Within HSE, Na_Li in RbLiCdS2 (I-4m2, No. 119) (site fraction 1/5) is found to have a calculated widest band gap in the vicinity of the Fermi level of 2.947 eV and a calculated highest occupied to lowest unoccupied eigenvalue gap of 2.947 eV.